## (110) tetragonal Ti$_{2}$CrCo surface (P4/mmm), 4.2 Å slab
LDA results
density of states within about 0.2 eV of the Fermi level: 1.246 states/eV per atom

## Na2AcYS4 (P2/m), neutral Ac vacancy, 32-atom cell
PBEsol+SOC results
net spin moment of the cell: 2.966 μB
largest spin moment on one atom: 0.253 μB
largest orbital moment on one atom, in size: 0.008 μB

## Ag6Sn5 (C2/m), neutral Ag vacancy (12-fold site), 33-atom cell, Ag-rich
r2SCAN results
defect formation energy: 0.53 eV

## CsTlZn2Sb2 (P-3m1)
PET-OMat-S (machine-learned potential) results
elastic constant C44: 10.78 GPa
Poisson's ratio (Hill average): 0.233
longitudinal speed of sound in a polycrystal: 2.693 km/s
transverse speed of sound in a polycrystal: 1.589 km/s
elastic Debye temperature: 161.5 K

## trigonal CsNa$_{2}$Bi (P$\bar{3}$m1), neutral $\mathrm{V_{Na}}$ (11-fold site), 32-atom supercell, elemental reference states
PBEsol results
defect formation energy: 1.40 eV

## SrTa4O11 (P6322), Ag substituting for Ta (site 1 of 2), 1 in 8
TPSSh results
calculated widest gap near the Fermi level: 2.748 eV
calculated gap between filled and empty levels: 1.608 eV

## rhombohedral LiAlPb$_{2}$O$_{6}$ (R3), $\mathrm{Hg_{Li}}$, 1/4 substitution
HSE06 results
remark: doubtful: it includes the strain energy of another functional's geometry
substitution energy: 4.24 eV

## orthorhombic MgCdZn$_{3}$Te$_{5}$ (Imm2)
PET-MAD-S 1.6 (machine-learned potential) results
remark: without LO-TO splitting
top optical phonon: 295 cm-1

## trigonal CV$_{2}$ (P$\bar{3}$m1), $\mathrm{Bi_{V}}$, 1/18 substitution
HSE06 results
density of states within about 0.4 eV of the Fermi level: 0.375 states/eV per atom

## orthorhombic CsIn$_{3}$ (F222), $\mathrm{Pb_{In}}$ (6-fold site), 1/18 substitution
PBEsol results
density of states within about 0.4 eV of the Fermi level: 0.302 states/eV per atom

## monoclinic Hf$_{2}$NbTe$_{6}$ (C2/m), two-dimensional (2D) nanosheet, layer count 2
r2SCAN+D3(BJ) results
work function: 4.77 eV

## Ga4NP2As (Cm)
r2SCAN results
energy of formation: -0.39 eV/atom

## tetragonal Pt$_{5}$Ag$_{4}$ (I4/mmm)
r2SCAN results
energy of formation: 0.00 eV/atom

## In3Ga5Al2As2Sb8 (Pm)
PET-OMat-S+D3(BJ) (machine-learned potential) results
shear modulus (Hill average): 24.23 GPa
Young's modulus (Hill average): 62.40 GPa
highest zone-centre vibration of the computed cell: 353.4 cm⁻¹
energy of mixing from In4AlAsSb4 and Ga4AlAsSb4 in the R3m structure: 19.19 meV/atom
Poisson's ratio (Hill average): 0.288
Vickers hardness (empirical estimate): 3.658 GPa

## orthorhombic CaPd$_{3}$Si$_{2}$ (Imm2), $\mathrm{As_{Si}}$ (site 2 of 2), 1/12 substitution
HSE12 results
density of states within about 0.4 eV of the Fermi level: 0.266 states/eV per atom

## trigonal BaCaAg$_{2}$As$_{2}$ (P$\bar{3}$m1)
r2SCAN+D3(BJ) results
remark: doubtful: it includes the strain energy of another functional's geometry
energy of formation: -0.90 eV/atom

## triclinic Pt$_{7}$In$_{3}$ (P$\bar{1}$), $\mathrm{Ni_{Pt}}$ (site 1 of 4), 1/21 substitution
PET-OMat-S (machine-learned potential) results
substitution energy: 0.40 eV

## Sb2OSSe (C2/m)
LDA results
remark: doubtful: it includes the strain energy of another functional's geometry
energy of formation: -0.61 eV/atom

## (001) cubic NbSi surface (P2$_{1}$3), 7.5 Å slab
r2SCAN+rVV10 results
density of states within about 0.2 eV of the Fermi level: 0.543 states/eV per atom

## tetragonal Sr$_{4}$Au$_{4}$BiSb (P4/m)
LDA results
volume: 26.6 Å³/atom

## orthorhombic TaNb$_{12}$Sb$_{3}$ (Pmmm), $\mathrm{Ti_{Nb}}$ (site 3 of 5), doped with 4.17% titanium
PBEsol results
density of states within about 0.4 eV of the Fermi level: 0.797 states/eV per atom

## tetragonal Ti$_{2}$MoNi (P4/mmm)
SevenNet-l3i5 (machine-learned potential) results
volume: 14.7 Å³/atom

## B2 IrAl (Pm-3m)
optB88-vdW results
density of states within about 0.4 eV of the Fermi level: 0.386 states/eV per atom

## (110) tetragonal FePt$_{2}$ surface (I4/mmm), 9.6 Å slab
rVV10 results
remark: doubtful: it includes the strain energy of another functional's geometry
surface energy: 2.20 J/m2

## (010) orthorhombic InGaPAs surface (Pmm2), 10.2 Å slab
HSE06 results
calculated band gap: 1.26 eV

## orthorhombic Rb$_{2}$PdSSe (Cmc2$_{1}$)
HSE06 results
calculated widest gap near the Fermi level: 2.119 eV
calculated gap between filled and empty levels: 2.119 eV

## tetragonal YCuMnGe$_{2}$ (I$\bar{4}$m2), neutral $\mathrm{V_{Cu}}$, supercell of 25 atoms
PBEsol results
density of states within about 0.4 eV of the Fermi level: 0.601 states/eV per atom
spin polarisation near the Fermi level: -15.81 %
net spin moment of the cell: 15.21 μB
largest spin moment on one atom: 3.000 μB

## (101) tetragonal Au$_{3}$AgCu$_{2}$ surface (P4/mmm), 10.9 Å slab
r2SCAN+SOC results
density of states within about 0.2 eV of the Fermi level: 0.291 states/eV per atom

## InSnBi (P3m1), (11-20) surface, 8.5 Å film
HSE12s results
remark: doubtful
density of states within about 0.2 eV of the Fermi level: 0.444 states/eV per atom

## rhombohedral Co$_{2}$Pd$_{3}$Ni$_{2}$ (R3m)
SOGGA results
remark: doubtful: it includes the strain energy of another functional's geometry
energy of formation: 0.09 eV/atom

## (0001) rhombohedral Au$_{2}$SnSb$_{2}$ surface (R$\bar{3}$m), 8.0 Å slab
r2SCAN results
mean distance to the nearest neighbour: 2.731 Å
distance between the film's outermost nuclei: 5.777 Å
shortest distance between two atoms: 2.681 Å

## monoclinic Ni$_{8}$CuAu (C2/m)
PET-OMat-S (machine-learned potential) results
volume: 11.6 Å³/atom